{"compound": "(0001)-cut slab of B4 (wurtzite, P63mc) ZnO with 10 cationic layers and vacuum on both sides", "system": "2×2 cell, with 2 × (OH⁻ added on the positive face and H⁺ added on the negative face) per 36 Å² cell", "method": "r2SCAN+rVV10", "remark": "not checked against measurements", "mean cation–O bond length for 4-coordinate O on the positively polarized surface [Å]": 1.98, "mean Bader charge of 4-coordinate oxygen at the positively polarised face [e]": -1.26, "average bond length of OH coordinated to 3 cations on the positively polarized surface [Å]": 2.17, "average net Bader charge of 3-fold cation-coordinated OH at the positive polar surface [e]": -0.69}